Simulation summary

Q: What does PET-OMAD-S (machine-learned potential) give for HfVNb2N4 [P2/m, #10] (under biaxial strain of -0.8% in the (100) plane)?
A: The energy relative to the unstrained structure is 1.720 meV per atom and the direction-averaged in-plane stress σip (positive for tension) is -3.284 GPa.

Task: estimate the DFT (LDA) result for KMgSb [P4/nmm, #129] (under biaxial strain of -3% in the (001) plane).
Answer: energy relative to the unstrained structure 10.57 meV per atom and direction-averaged in-plane stress σip (positive for tension) -1.988 GPa